DFT results

Ba10V6O25 [P-6]
functional: DFT (r2SCAN)
formation energy from the elements: -3.1 eV per atom

CsHgBi [P4/nmm]
functional: r2SCAN+rVV10
cell volume per atom: 39 Å3/atom

La4Ge3 [I-43d, #220]
functional: DFT (PBEsol)
mean linear thermal expansion coefficient at 300 K (full QHA, PBEsol): 10.7 ppm/K
degree of compensation of positive thermal expansion by NTE modes at T = 300 K, calculated with PBEsol: 0.0 %

cubic perovskite MgRbF3
functional: hybrid DFT (HSE06)
theoretical bandgap energy: 9.7 eV

CdZnSe4C4N4 [P21, #4]
functional: DFT (r2SCAN)
theoretical bandgap energy: 3.6 eV

Ag2Na4Se3 [Immm, #71]
functional: hybrid DFT (HSE06)
cell volume per atom: 24 Å3/atom

PtRuLaSi2 [I-4m2, #119]
functional: DFT (r2SCAN)
mass density: 9.14 g/cm3
total density of states (TDOS) at EF: 0.402 per eV per atom

Al2GaRh [P42/mnm, #136]
functional: DFT (r2SCAN)
cell volume per atom: 17 Å3/atom

BaI4 [P21/c, #14]
functional: r2SCAN+rVV10
cell volume per atom: 44 Å3/atom

PbNiMg [Pnma, #62]
functional: DFT (r2SCAN)
α_sol (flat surface): 41 %
plasmonic FOM (−Re ε/Im ε) at 633 nm: 0.19
reflectance (633 nm): 49 %
visible light transmission (VLT) at 10 nm film thickness: 36 %
ΔR between polarizations at 633 nm: 1 points
CIELAB a* − b*: 10

NaMg4As3O12 [I-42d, #122]
functional: DFT (r2SCAN)
max. k_t²: 0.2 %
d33,max: 1.2 pC/N
maximum longitudinal piezoelectric constant e33: 0.18 C/m2
maximum effective transverse piezoelectric coefficient e31,f: 0.17 C/m2
maximum longitudinal piezoelectric voltage coefficient: 18.4 mV m/N
maximum piezoelectric energy-harvesting FOM (e31,f)²/(ε_0ε_r): 0.4 GPa

Ga2In3KO8 [R-3m, #166], temperature: 300
functional: Boltzmann equation in PET-MAD, on a structure that the potential relaxed and DFT didn't
average κL at 300 K (MLIP, BTE): 10.80 W m-1 K-1
maximum directional lattice thermal conductivity κ_lat at T = 300 K (BTE with MLIP force constants): 13.09 W m-1 K-1
lattice thermal conductivity along the least conductive direction at 300 K (BTE, machine-learned potential): 6.20 W m-1 K-1
ratio of largest to smallest principal lattice thermal conductivity at 300 K from the phonon Boltzmann equation with a machine-learnt potential: 2.11
average isotopically pure lattice thermal conductivity at 300 K (BTE, machine-learning potential): 10.88 W m-1 K-1
mean relative phonon linewidth at 300 K (BTE, machine-learning potential): 1.6 %